Simulation summary

amorphous S40Sb60
functional: r2SCAN+rVV10
remark: a learned potential made the glass; this method failed its lab check; its conductivities tend to be low
Allen-Feldman thermal conductivity (600 K): 0.179 W/(m K)

amorphous Al65Si35 oxynitride with 43% N
functional: r2SCAN
remark: a learned potential made the glass
static dielectric constant: 8.901